N2SiZn in P3m1 by DFT-PBE => lowest optical phonon at the zone centre (negative if imaginary) 164.7 cm⁻¹
ordered SnS0.5Se1.5, freestanding sheet by DFT-PBE (remark: doubtful) => electron effective mass 0.34 electron masses